DFT results

Q: What does DFT (r2SCAN) give for cubic IrAl(111) [Pm3̄m] (outermost Ir atom on the Ir-terminated side of a relaxed Al/Ir-terminated slab, 15.5 Å thick, 1×1 surface cell, interlayer spacing 0.86 Å at the cut) (remark: r2SCAN probably overstates the clean faces' magnetism)?
A: The outward displacement from the bulk site is -0.22 Å, the lateral displacement from the bulk site is 0.00 Å, the Bader charge is -1.63 e and the shortest Ir-Al distance is 2.385 Å.

Q: What does DFT (r2SCAN) give for tetragonal titanium trialuminide(101) [I4/mmm] (relaxed 1×1 D0_22 slab (17.4 Å thick, Al-terminated both sides, cut at a 0.87 Å layer gap), one face, the Ti atom lying 1.56 Å below the outermost atom) (remark: r2SCAN probably overstates the clean faces' magnetism)?
A: The outward displacement from the bulk site is 0.04 Å, the lateral displacement from the bulk site is 0.01 Å, the Bader charge is 0.87 e, the shortest Ti-Al distance is 2.723 Å and the atomic magnetic moment is 0.01 μB.

Q: What does DFT (PBEsol) give for the step along [1-12] on the (110) surface of Ir [Fm-3m] (unreconstructed, one layer high, from the vicinal (5 3 -1) surface with terraces 4.4 Å wide, for the Ir atom with 10 neighbours within 3.25 Å)?
A: The outward displacement from the bulk site (normal to the vicinal surface) is 0.05 Å, the mean change in its bond lengths from the bulk is -0.3 % and the centre of its occupied d states (relative to the Fermi level) is -3.35 eV.

Q: What does DFT (r2SCAN) give for hexagonal tantalum disilicide(0001) [P6₂22] (C40-structured slab, 19.7 Å thick, geometry optimized in a 1×1 cell, split between planes separated by 2.19 Å, both faces ending in tantalum and silicon, tantalum atom 2.27 Å inward from the outermost atom)?
A: The outward displacement from the bulk site is 0.00 Å, the lateral displacement from the bulk site is 0.00 Å, the Bader charge is 0.96 e and the shortest Ta-Si distance is 2.597 Å.

Task: estimate the DFT (r2SCAN) result for cubic vanadium nitride(110) [Fm3̄m] (bulk cleaved between layers separated by 1.45 Å, 15.9 Å slab with V and N in each outermost layer, after relaxation in the 1×1 cell, N lying 1.51 Å inward of the outermost atom) (remark: a lower magnetic state may have been missed; in r2SCAN the structure is unstable, or nearly so, even before it's strained; may depend on the slab's thickness; r2SCAN probably overstates the clean faces' magnetism).
Answer: outward displacement from the bulk site 0.06 Å, lateral displacement from the bulk site 0.03 Å, Bader charge -1.66 e, shortest N-V distance 1.922 Å and atomic magnetic moment 0.02 μB

Q: What does DFT (r2SCAN) give for tetragonal CuAu(111) [P4/mmm] (L1_0 phase, relaxed (1×1) slab of 15.6 Å, cleavage between layers spaced 2.23 Å, both faces terminated by Cu and Au, the Au in the outermost layer)?
A: The outward displacement from the bulk site is 0.06 Å, the lateral displacement from the bulk site is 0.18 Å, the Bader charge is -0.36 e and the shortest Au-Cu distance is 2.674 Å.

Task: estimate the DFT (r2SCAN) result for orthorhombic zirconium disilicide(001) [Cmcm] (C49 structure, axes c < a < b, 18.3 Å slab, relaxed in the 1×1 cell, cut between atomic planes 1.83 Å apart, with Zr and Si outermost on both sides, for the Zr atom 1.89 Å below the outermost atom).
Answer: outward displacement from the bulk site 0.07 Å, lateral displacement from the bulk site 0.07 Å, Bader charge 1.46 e and shortest Zr-Si distance 2.736 Å

Q: What does DFT (PBEsol) give for the [112̄]-oriented open step edge on the (111) face of cobalt disilicide (C1 (fluorite), unreconstructed, vicinal plane: (597), terrace: 13.2 Å wide with a complete Si-Co-Si top layer, step: one layer high, edge: most stable in PBEsol at the centre of the chemical potential window, lowest coordination number: 5 (Si), excess over bulk and terraces: 1 Si per period, site: Si with coordination number 7 within 2.76 Å)?
A: The outward displacement from the bulk site (normal to the vicinal surface) is 0.00 Å and the mean change in its bond lengths from the bulk is -0.6 %.

Task: estimate the DFT (r2SCAN) result for hexagonal silicon carbide(101̄0) [P6₃mc] (6H polytype, 16.0 Å slab, relaxed in the 1×1 cell, a cut that shares one atomic plane's atoms between the two sides, with Si and C outermost on both sides, for the C atom 0.72 Å below the outermost atom) (remark: may depend on the slab's thickness).
Answer: outward displacement from the bulk site 0.07 Å, lateral displacement from the bulk site 0.09 Å, Bader charge -2.73 e, shortest C-Si distance 1.846 Å and atomic magnetic moment 0.02 μB

Q: What does DFT (PBEsol) give for the open ledge along [112̄] on the (111) surface terminated by the Ti layer of cubic titanium nitride [Fm3̄m] (unreconstructed single-layer step, (153) vicinal, 4.5 Å terraces, lowest-energy PBEsol edge termination at midway chemical potentials, least-coordinated atom Ti with 3 neighbours, 1 excess N per period relative to bulk and terraces, Ti atom with 3 neighbours within 2.53 Å)?
A: The outward displacement from the bulk site (normal to the vicinal surface) is -0.18 Å, the mean change in its bond lengths from the bulk is -7.8 % and the centre of its occupied d states (relative to the Fermi level) is -3.10 eV.

Q: What does DFT (r2SCAN) give for hexagonal ruthenium(112̄2) [P6₃/mmc] (slab thickness 16.0 Å, relaxed 1×1 surface cell, interlayer spacing at the cut 1.14 Å, Ru at a depth of 2.15 Å from the outermost atom)?
A: The outward displacement from the bulk site is -0.01 Å, the lateral displacement from the bulk site is 0.02 Å, the Bader charge is 0.05 e and the shortest Ru-Ru distance is 2.516 Å.

Q: What does DFT (r2SCAN) give for tetragonal silica(100) [P4₂/mnm] (tetragonal rutile structure, 16.7 Å slab cleaved where the atomic layers lie 0.47 Å apart, both surfaces ending in O, optimized (1×1) geometry, Si site 0.91 Å inward from the outermost surface atom)?
A: The outward displacement from the bulk site is -0.01 Å, the lateral displacement from the bulk site is 0.10 Å, the Bader charge is 3.21 e and the shortest Si-O distance is 1.682 Å.

Task: estimate the DFT (r2SCAN) result for cubic strontium oxide(211) [Fm3̄m] (bulk cleaved between layers separated by 1.05 Å, 15.8 Å slab with Sr and O in each outermost layer, after relaxation in the 1×1 cell, O lying 1.37 Å inward of the outermost atom) (remark: may depend on the slab's thickness).
Answer: outward displacement from the bulk site 0.15 Å, lateral displacement from the bulk site 0.26 Å, Bader charge -1.49 e and shortest O-Sr distance 2.346 Å

Task: estimate the DFT (PBEsol) result for the step along [-12-10] on the (10-10) surface of Co [P63/mmc] (unreconstructed, terrace ending in a close pair of planes, one layer high, from the vicinal (30-31) surface with terraces 11.9 Å wide, second lowest-energy edge termination in PBEsol, whose least coordinated atom is Co with 6 neighbours, for the Co atom with 6 neighbours within 2.92 Å).
Answer: outward displacement from the bulk site (normal to the vicinal surface) -0.20 Å, mean change in its bond lengths from the bulk -3.2 %, centre of its occupied d states (relative to the Fermi level) -1.98 eV and atomic magnetic moment 1.84 μB